Calculated properties

ordered Cd0.5Zn0.5Se (11-20) surface [R3m], 12.6 Å film by PBE → average nearest-neighbor distance ⟨d_NN⟩ 2.503 angstrom, height difference between the highest and lowest nuclei in the film 11.24 angstrom, shortest interatomic distance 2.421 angstrom
ordered W0.6Mo0.4 (110) surface [I4/mmm], 4.4 Å film by PBEsol → average nearest-neighbor distance ⟨d_NN⟩ 2.565 angstrom, height difference between the highest and lowest nuclei in the film 2.066 angstrom, shortest interatomic distance 2.561 angstrom
NaBi, (110) slab, about 12 Å thick ({100} on the underlying cubic axes), with Li for the outermost Na by PBEsol → average nearest-neighbor distance ⟨d_NN⟩ 3.243 angstrom, vertical distance between the top and bottom atoms 9.569 angstrom, nearest-neighbour distance from a substitution site to the rest of the slab 3.152 angstrom
PdNiSi (10-10) surface [P-62m], 21.2 Å film by PBE → average nearest-neighbor distance ⟨d_NN⟩ 2.365 angstrom, height difference between the highest and lowest nuclei in the film 19.93 angstrom, shortest interatomic distance 2.281 angstrom
Ta2GaC MAX phase (10-10) surface [P6_3/mmc], 13.4 Å film by PBEsol → average nearest-neighbor distance ⟨d_NN⟩ 2.299 angstrom, height difference between the highest and lowest nuclei in the film 12.23 angstrom, shortest interatomic distance 2.115 angstrom
AuCuSn2 [Imm2], (010) surface, 10.5 Å film by PBEsol → average nearest-neighbor distance ⟨d_NN⟩ 2.637 angstrom, height difference between the highest and lowest nuclei in the film 10.23 angstrom, shortest interatomic distance 2.490 angstrom
Zn5S2Se2Te (100) surface [I-4m2], 8.1 Å film by PBE → average nearest-neighbor distance ⟨d_NN⟩ 2.394 angstrom, height difference between the highest and lowest nuclei in the film 6.885 angstrom, shortest interatomic distance 2.300 angstrom
TiSnSe2Te2 [Pm], free-standing 2D crystal, 2 layers by r²SCAN+D3(BJ) → average nearest-neighbor distance ⟨d_NN⟩ 2.664 angstrom, vertical distance between the top and bottom atoms 9.932 angstrom, avg. interlayer spacing 6.522 angstrom
NbW2Si6 [Fmmm], (001) surface, 6.8 Å film by PBEsol → average nearest-neighbor distance ⟨d_NN⟩ 2.554 angstrom, height difference between the highest and lowest nuclei in the film 4.711 angstrom, shortest interatomic distance 2.502 angstrom
TaGe2 (tantalum digermanide) [Fddd], (001) surface plane, 8.9 Å film by PBEsol → average nearest-neighbor distance ⟨d_NN⟩ 2.623 angstrom, height difference between the highest and lowest nuclei in the film 7.064 angstrom, shortest interatomic distance 2.552 angstrom
In3Ga2As5 [Cm], (11-20) surface, 4.2 Å film by r2SCAN → average nearest-neighbor distance ⟨d_NN⟩ 2.479 angstrom, height difference between the highest and lowest nuclei in the film 2.819 angstrom, shortest interatomic distance 2.394 angstrom
fcc tin (111) surface, 8.2 Å film by PBEsol → average nearest-neighbor distance ⟨d_NN⟩ 3.156 angstrom, height difference between the highest and lowest nuclei in the film 4.994 angstrom, shortest interatomic distance 3.156 angstrom